Simulation summary

| formula | symmetry | case | method | remark | result |
|---|---|---|---|---|---|
| gas-phase ion-pair formation e⁻ + WF5(OtBu) → WF5⁻ + OtBu⁺ (rearranged) + e⁻ | - | - | ωB97M-V//ωB97X-D3(BJ) | not checked against measurements | Eth (thermochemical, 0 K) 7.44 eV |
| interstitial hydrogen in amorphous Ga₂O₃ | - | charge 0 (hydroxyl), O–Ga bond lengths 2.11, 2.13 and 2.24 Å, H to next O 2.42 Å | r²SCAN | a learned potential made the glass | O-H bond length 0.979 angstrom; Bader net charge on hydrogen 0.52 e |
| a-Al₂O₃ (7.2 OH/nm²) | - | reaction O-H* + Hf(MeCp)2Me(OMe) → O-Hf(MeCp)2Me* + MeOH (Hf(MeCp)2Me(OMe) = methoxo(methyl)bis(methylcyclopentadienyl)hafnium), 2.22 nm² supercell | optB88-vdW//r2SCAN+rVV10 | r2SCAN+rVV10 missed its lab check on barriers; a lower path may exist; includes a rearrangement of the surface; one patch of a glass that a learned potential made; the slab has a lower form | ΔE‡ (from the adsorbed state) 0.65 eV |
| bare Ru(0001) | - | Cl atom (in Cl2Si; bonded to Si) of reacted SiH2Cl2 (split into Cl2Si (on Ru) and 2 × H (on Ru)), coverage 0.99 per nm² | PBEsol ΔSCF on r2SCAN+rVV10 geometries | not checked against measurements; other products may be lower | BE(Cl 2p3/2) + Φ(adsorbate-free surface) − BE(Cl 2p3/2, Cl bonded to Si in SiH₂Cl₂ gas) -2.41 eV |
| C | Fd3̄m, #227 | Ag interstitial | r²SCAN | - | QTAIM charge of the Ag atom with the defect in the +1 charge state 0.72 e; QTAIM charge of the Ag atom with the defect in the 0 charge state 0.73 e; QTAIM charge of the Ag atom with the defect in the -1 charge state 0.62 e |
| amorphous TiO2 with 4.1 OH per nm² | - | reaction [C5H5N]H* + Hf(NMe2)4 → [C5H5N]Hf(NMe2)3* + HNMe2 (Hf(NMe2)4 = tetrakis(dimethylamido)hafnium) at a full inhibitor layer of pyridine (bound by pyridine + H* → C5H6N*; 1.4 per nm²), 1.46 nm² cell | r2SCAN+rVV10 | one patch of a glass that a learned potential made; the reference layer relaxed to a lower form | reacting H-N distance at the transition state (shorter of two) 1.03 angstrom; larger reactive H-N separation at the transition state 1.99 angstrom; reacting Hf-N distance at the transition state (shorter of two) 2.36 angstrom; larger reactive Hf-N separation at the transition state 3.22 angstrom |
| LiRhIn₂ | Fm3̄m, #225 | r²SCAN geometry | LAK + Boltzmann transport with a constant mean free path | the same calculation in r2SCAN missed its lab check | 1/(e·abs(mean RH)) at 295 K 7.80 ×10²² cm⁻³; μ_Hall/ℓ (T = 295 K, MFP ℓ in nm) 0.841 cm²/Vs |
| gas-phase reaction [BH2Et]2 → 2 BH2Et | - | - | PBE0-D3(BJ) | not checked against measurements | dissociation enthalpy (T = 298 K) 153.0 kJ/mol; reaction entropy at 298 K and 1 bar 199 J/(mol K) |
| 4L-MoS₂ with an AbA–BcB–CaC–AbA stacking sequence | - | stacking written from the bottom layer up, anion sites capitalized, field-effect doping with two symmetric gates, 300 K electronic temperature, no relaxation upon doping | rev-vdW-DF2 | not checked against measurements | carrier density in layer 3 from the bottom normalized to the total of 1×10¹³ electrons/cm² 0.23; carrier density in layer 4 from the bottom normalized to the total of 1×10¹³ electrons/cm² 0.07; carrier density in layer 1 from the bottom normalized to the total of 3×10¹³ electrons/cm² 0.34; carrier density in layer 2 from the bottom normalized to the total of 3×10¹³ electrons/cm² 0.29; carrier density in layer 3 from the bottom normalized to the total of 3×10¹³ electrons/cm² 0.23; carrier density in layer 4 from the bottom normalized to the total of 3×10¹³ electrons/cm² 0.15 |
| the reaction Mo(EtCp)* → Mo(cyclo[C(CHCH3)CHCHCHCH])* + H* on Mo(110) | - | - | rev-vdW-DF2 | this method puts whole depositions too far uphill | reaction energy E_rxn, non-interacting separate adsorbates -0.63 eV |
| a-HfO₂ (6.7 OH/nm²) | - | (cyclopentadienyl)tris(dimethylamido)hafnium adsorbed on a full inhibitor layer of pivalic acid (bound by tBuCOOH + OH* → C5H9O2* + H2O; 3.3 per nm²), 1.19 nm² surface unit cell, gas-phase pressure of 10 Pa | transition-state theory on ωB97M-V//r2SCAN+rVV10 | not checked against measurements; one patch of a glass that a learned potential made; with estimated vibrations | base-10 logarithm of the equilibrium fractional coverage of the intact adsorbate at 250 °C, without reactions -8.7 |
| gas-phase dissociative ionization e⁻ + As(vinyl)3 → As(vinyl)2 + C2H3⁺ + 2 e⁻ | - | - | CCSD(T)//ωB97X-D3(BJ) | not checked against measurements | Eth (thermochemical, 0 K) 11.53 eV |
| oxidation of the Si–H bond in the silicon cluster model SiH(SiH₃)₂–H by aqueous Br₂ | - | one-step oxidation pathway at c_etchant = 1 M, model with 3 additional explicit H₂O | ωB97M-V/SMD//B3LYP-D4 | this method missed its lab check; no saddle was found, so a constrained structure stands in for it | Gibbs energy of the transition state relative to the separated reactants (Si-O forms, H-Br forms, Si-H breaks, Br-Br breaks and H transfer, 25 °C) 42.7 kJ/mol |
| non-polar orthorhombic (Pbcn) HfO2 with In on 6.25% of the cation sites and Nb on 6.25% of the cation sites | - | stress-free, one quasi-random Hf28In2Nb2O64 cell | r2SCAN+rVV10 | - | effective coordination number (ECN) of O 2.9; mean bond length around O 2.075 angstrom |
| gas-phase dissociation Se(SiMe3) → Se + SiMe3 | - | - | r2SCAN-D4//ωB97X-D3(BJ) | not checked against measurements | bond strength (BDE, 0 K) 3.43 eV |
| F in place of one Rh atom 2.2 Å below the Rh(111) surface | - | - | RPBE on rescaled rev-vdW-DF2 geometries | the same calculation in rev-vdW-DF2 missed its lab check on pure metals | reaction energy for substituting F for Rh, consuming HF(g) and yielding ½ H₂(g) and Rh(s) 3.82 eV; energy of the impurity at this site relative to the same kind of site 4.3 Å deep (negative means more stable here) -0.21 eV |
| In-Ga-Zn oxide (amorphous, 1:1:2 metal atomic ratio) | - | H atom (of a hydroxyl; nearest O at 0.998 and 1.76 Å; its O has Ga at 1.94 Å (which has 4 O), Zn at 2.05 Å (4 O), Zn at 2.21 Å (5 O)) at interstitial H (charge +1; as a hydroxyl; nearest metals Ga at 2.4 Å, Zn at 2.5 Å, Zn at 2.6 Å, Zn at 2.8 Å and Ga at 2.9 Å) | LAK on r2SCAN geometries | such values missed their lab check, which had only other elements; a learned potential made the glass | ²H quadrupole coupling C_Q (eQV_zz/h) 0.197 MHz; asymmetry ηQ of the quadrupole coupling tensor 0.04 |
| reaction IrH(PF3)4(g) + 6 H2(g) + 11/3 NH3(g) → Ir(s) + 11/6 N2(g) + 4 PH3(g) + 12 HF(g) | - | - | ωB97M-V with measured sublimation enthalpies | this method missed its lab check | heat of reaction at 298 K (ΔH) 10.53 eV |
| β-ZrF₄(1̄11) surface | - | reaction Zr* + 4 F* + CH3OH(g) → Zr vacancy + ZrF3(OCH3)(g) + HF(g) at a top Zr atom (originally bonded to 6 F), 1.80 nm² surface cell | HSE06-D3(BJ)//r2SCAN+rVV10 | r2SCAN+rVV10 missed its lab check on which materials etch | overall energy of reaction per atom etched 2.74 eV |
| loss of H⁻ from HSO₂ on gas-phase electron attachment to leave neutral SO₂ | - | - | B2GP-PLYP-D3(BJ)//ωB97X-D3(BJ) | not checked against measurements | Eth (thermochemical, 0 K) 0.19 eV |
| freestanding GeO₂ thin film with (001) surfaces and 4 cation layers derived from the orthorhombic α-PbO₂-type structure (Pbcn) | - | indices based on a 4.3 × 5.3 × 4.8 Å unit cell, bare surfaces | one-shot HSE06 on r2SCAN+rVV10 orbitals and geometries | not checked against measurements; it may have no barrier to the lower form; only metastable; the k-mesh can miss a band edge | mean ionization potential (IP) of the top and bottom surfaces 9.03 eV; electron affinity referenced to the mean vacuum level of the two surfaces 5.82 eV; calculated Eg (counting any surface states) 3.2 eV |
| loss of CO from FeCl(CO)₃ to give FeCl(CO)₂ in the gas phase | - | - | B2GP-PLYP-D3(BJ)//ωB97X-D3(BJ) | not checked against measurements; a ground state's spin is unsure; spin-contaminated | bond strength (BDE, 0 K) 1.45 eV |
| the gas-phase dissociative ionization e⁻ + SeHCl → SeCl⁺ + H + 2 e⁻ | - | - | CCSD(T)//ωB97X-D3(BJ) | not checked against measurements | Eth (thermochemical, 0 K) 12.35 eV |
| interstitial Sc impurity in hydrogenated silicon carbonitride dielectric (amorphous SiCN:H, [H] = 39 at.%) | - | in the 0 charge state, mean over the most stable site of each cell | PBEsol on r2SCAN geometries | not checked against measurements; the glass is a bond-switching model | insertion energy relative to bulk Sc -0.06 eV; solution energy with a gas-phase Sc atom as reference -4.60 eV |
| In-Ga-Zn oxide (amorphous, 2:1:1 metal atomic ratio) | - | Ga atom (bonded to 5 O; 3.97 Å from the defect) at an O vacancy (charge 0; the missing O was bonded to 3 In and 1 Zn; nearest metals In at 1.8 Å, In at 2.0 Å, Zn at 2.1 Å, In at 2.6 Å and Ga at 3.3 Å) | HSE06 on r2SCAN geometries | such values missed their lab check; a learned potential made the glass | ⁷¹Ga quadrupolar coupling constant C_Q -14.7 MHz |
| interstitial hydrogen in low-density amorphous InGaZnO₄ (5.24 g/cm³) | - | sample #7, 168 atoms | r²SCAN | a learned potential made the glass; the activation energy is too high, to judge by measurements | Em (long-range, from the deepest site), q = +1 1.29 eV |
| gaseous MnCl2 | - | name: manganese dichloride | CCSD(T)//ωB97X-D3(BJ) | not checked against measurements; spin-contaminated | adiabatic IE 10.87 eV |
| wurtzite Al0.67Sc0.33N with Y on 16.7% of the cation sites | - | (0001) film at +1% biaxial strain, one quasi-random Al24Sc16Y8N48 cell | r²SCAN | not checked against measurements | cell parameter a 3.438 angstrom; c 4.960 angstrom |
| isolated neutral Y–Ru atom pair | - | lowest-energy spin-unrestricted solution found | scalar-relativistic ωB97M-V | unlike r2SCAN's | Nα − Nβ at R = 0.4 Å 3; Nα − Nβ at R = 0.45 Å 1 |
| amorphous HfO2 on amorphous Al2O3 | - | O atom (bonded to 2 Hf at 1.93 to 1.94 Å with an angle of 154°; 5.7 Å from the defect's centre; 4.7 Å into the amorphous HfO2 from the interface) at an O vacancy (charge -1; spin moment 1 μB; 1.7 Å into the amorphous HfO2 from the interface) in a stack | r2SCAN ΔSCF on HSE06 geometries | atoms' shifts narrowly missed their lab check; one small model of the interface; the mean of any spin-split line; includes a wider rearrangement of the stack | O 1s BE shift (reference: mean peak position inside the amorphous HfO₂, defect absent) -0.37 eV |
| wurtzite GaN | - | Na substitutional on Ga, charge +1, spin 3/2, about C3v symmetry, nucleus: N with 3 Ga at 1.94 to 1.96 Å and 1 Na at 2.23 Å, with the most spin, mean of 3 alike | r2SCAN on HSE06 geometries | - | ¹⁴N quadrupole coupling constant e²qQ/h 3.04 MHz; N↑ − N↓ in the atom's Voronoi cell 0.664 electrons |
| gaseous Ni(CH3O)Cp | - | - | ωB97M-V//ωB97X-D3(BJ) | - | lowest-energy spin multiplicity 3 |